First-principles data

| crystal | space group | system | method | remark | result |
|---|---|---|---|---|---|
| Zn6Mg2S7Se | P3m1, no. 156 | substitutional Te on the S site (Te_S) (site 4 of 7), 1 in every 21 substituted | DFT (r2SCAN) | - | unit cell dimension a 3.903 Å; cell length c 25.54 Å; doped-site bond distance d_avg, averaged over the 4 nearest neighbours 2.582 Å; volumetric strain based on volume per atom 1.670 % |
| ordered Nb2W0.5Mo2.5 | P4/mmm, no. 123 | - | SevenNet-0 (machine-learned potential) | - | Voigt–Reuss–Hill shear modulus 30.70 GPa; polycrystalline Young's modulus (Hill) 88.13 GPa; C11 283.0 GPa; C12 206.6 GPa; C13 196.9 GPa; C33 276.2 GPa |
| copper antimonide Cu5Sb | C2/m, no. 12 | - | hybrid DFT (HSE06) | - | average DOS within approximately ±0.4 eV of the Fermi level 0.199 states/eV per atom |
| rubidium thallium zinc antimonide RbTlZn2Sb2 | P-3m1, no. 164 | (11-20) surface, 9.0 Å thick layer | hybrid DFT (HSE06) | - | EA 2.96 eV |
| MoW3S7Se | Pm, no. 6 | freestanding sheet, 2L | r2SCAN+D3(BJ) | - | cleaving energy 0.47 J/m^2 |
| Zn3SSe2 | P3m1, no. 156 | neutral H in an interstitial position (H_i), periodic cell with 36 atoms | r2SCAN+D4 | - | total spin magnetic moment of the cell 1 μB; maximum spin magnetic moment on a single atom 0.153 μB |
| BaCuCoF6 | C2 | - | DFT (r2SCAN) | - | maximum spin magnetic moment on a single atom 2.712 μB |
| Ba2ZrPdO6 | Fm-3m | neutral Zr vacancy, 40-atom cell, from the pure elements | DFT (r2SCAN) | - | defect formation enthalpy ΔHf 14.83 eV |
| strontium platinum gold silicide Sr2Pt3AuSi4 | P-4m2, no. 115 | neutral vacant Si site (Va_Si) (site 2 of 3), periodic cell with 40 atoms | DFT (PBEsol) | - | average DOS within approximately ±0.4 eV of the Fermi level 0.466 states/eV per atom |
| lithium vanadium titanium selenide LiVTiSe4 | Cm, no. 8 | (010) surface, 8.7 Å thick layer | DFT (r2SCAN) | doubtful | ionisation energy 5.32 eV |
| Zr-Ag-Zn compound Zr4AgZn | P4/mmm, no. 123 | (101) surface, 9.4 Å thick layer | DFT (PBEsol) | - | average DOS within approximately ±0.2 eV of the Fermi level 1.075 states/eV per atom |
| Ti-Mn-Rh compound Ti3MnRh2 | P4/mmm, no. 123 | substitutional W on the Ti site (W_Ti) (14-fold site), 1 in every 12 substituted | DFT (r2SCAN) | - | unit cell dimension a 3.053 Å; cell length c 9.098 Å; doped-site bond distance d_avg, averaged over the 14 nearest neighbours 2.807 Å; volumetric strain based on volume per atom 0.226 % |
| PtNiCu2 | P4mm | - | DFT (PBEsol) | doubtful | net magnetic moment μ 0.09 Bohr magnetons per atom |
| V8SeS3 | I4mm | - | r2SCAN+D3(BJ) | - | mass per unit volume 5.611 g/cc; nearest-neighbor distance averaged over all atoms 2.417 Å; unit cell dimension a 4.351 Å; cell length c 18.21 Å; average distance from Se to its 5 nearest neighbors 2.527 Å; average distance from S to its 5 nearest neighbors 2.386 Å |
| niobium cobalt silicide Nb2CoSi2 | C2/m, no. 12 | - | r2SCAN+rVV10 | - | average volume per atom 14.0 Å3/atom |
| barium titanium oxide Ba2Ti6O13 | C2/m, no. 12 | substitutional Y on the Ti site (Y_Ti) (site 3 of 3), 1 in every 12 substituted | r2SCAN+SOC | doubtful: it includes the strain energy of another functional's geometry | substitution energy E_sub -0.77 eV |